Computed values

TlCu2VO5 in P4mm by r2SCAN+U+rVV10 => exfoliation energy per unit area 22.0 meV/Å², exfoliation energy E<sub>exf</sub> (dispersion term omitted) 7.4 meV/Å²
calcium magnesium zirconium oxide (Ca<sub>3</sub>MgZrO<sub>6</sub>) in R-3c by r²SCAN => shear modulus of elasticity 46 GPa, E 119 GPa
barium palladium tin selenide (BaPdSnSe<sub>4</sub>) in I4/mcm, elements: metals by r²SCAN => lowest antisite pair formation energy 1.35 eV
UPt<sub>7</sub>Hg<sub>2</sub> intermetallic in C2/m, (100) surface plane by RPBE => E<sub>ads</sub>(H) from RPBE -0.07 eV, E<sub>ads</sub>(S) from RPBE -0.30 eV, hydrogen adsorption energy minus sulfur adsorption energy calculated with the RPBE functional 0.23 eV